| crystal | case | method | remark | molecular adsorption energy (negative if bound) [eV] |
|---|---|---|---|---|
| clean Ru(0001) | (1-ethyl-1,4-cyclohexadiene)(ethylbenzene)ruthenium adsorbed on a full inhibitor layer of butylphosphonic acid (bound by BuPO3H2 → PC4H10O3* + ½ H2; 5.7 per nm²), less one molecule per cell,, 1.57 nm² cell | r²SCAN+rVV10 | not checked against measurements; the reference layer relaxed to a lower form | -0.78 |
| amorphous SiO2 with 4.1 OH per nm² | bis(tert-butylimido)bis(dimethylamido)molybdenum adsorbed on a full inhibitor layer of butylphosphonic acid (bound by BuPO3H2 + OH* → PC4H10O3* + H2O; 3.4 per nm²), less one molecule per cell,, 1.45 nm² cell | r²SCAN+rVV10 | not checked against measurements; one patch of a glass that a learned potential made; the slab has a lower form | -1.00 |
| amorphous HfO2 with 6.7 OH per 100 Å² of surface | methoxo(methyl)bis(methylcyclopentadienyl)hafnium adsorbed on a full inhibitor layer of aniline (bound by aniline + OH* → C6H6N* + H2O; 4.2 per nm²), 1.19 nm² cell | HSE06-D3(BJ)//r²SCAN+rVV10 | not checked against measurements; one patch of a glass that a learned potential made | -0.86 |
| TiN(111), with a full layer of O in the places of the next N, and H on one O in three | HfI4 adsorbed, 0.93 nm² cell | r²SCAN+rVV10 | not checked against measurements | -1.43 |